First-principles data

Q: What does DFT (r2SCAN) give for the (20-21) surface plane of Ti6Ga2N in P-3m1, No. 164?
A: The surface formation energy is 1.85 J/m².

Q: What does DFT (r2SCAN) give for the (0 2 1) surface plane of BaMg10Ag2 in Fmmm, No. 69?
A: The surface formation energy is 0.76 J/m².

Task: estimate the DFT (r2SCAN) result for the (110) surface of Rh in Fm-3m.
Answer: surface formation energy 2.66 J/m²

Task: estimate the DFT (r2SCAN) result for the (1 1 0) surface plane of cubic CdIn2S4 (remark: may be polar).
Answer: surface formation energy 0.59 J/m²

Task: estimate the DFT (r2SCAN) result for the (1 1 1) surface plane of Fe4AlGe in F-43m, No. 216.
Answer: surface formation energy 1.37 J/m²

Q: What does DFT (r2SCAN) give for the (3 1 0) surface plane of Cr3Si-type V3Ni?
A: The surface formation energy is 2.92 J/m².

Q: What does DFT (r2SCAN) give for the (21-30) surface plane of Sc2RuZn3 in P63/mmc, No. 194?
A: The surface formation energy is 1.47 J/m².

Q: What does DFT (r2SCAN) give for the (1 0 1) surface plane of CaCu4Al8 in I4/mmm, No. 139?
A: The surface formation energy is 1.22 J/m².